Simulation summary

[HSE06] half-Heusler ErNiSb (space group F-43m), +2% biaxial strain in the (110) plane: net moment = 1.00 μB per atom
[LDA] V2Fe (space group I4/mmm): net moment = 0.04 μB per atom
[rev-vdW-DF2] VSnS2Se2 (space group Pm), +4.5% biaxial strain in the (100) plane: net moment = 0.10 μB per atom
[PBEsol+SOC] UFeGa5 (space group P4/mmm): net moment = 0.10 μB per atom
[HSE06] HfMoVTe6 (space group P3m1): net moment = 0.18 μB per atom
[LDA] BaAg2IrF8 (space group P2/m) (remark: doubtful: the smearing may have much effect on the result): net moment = 0.02 μB per atom
[optPBE-vdW] Cr4AgHgSe8 (space group F-43m): net moment = 0.79 μB per atom
[LDA] MnFe3PtNi (space group Pmm2), at 2.5 GPa (remark: doubtful): net moment = 0.85 μB per atom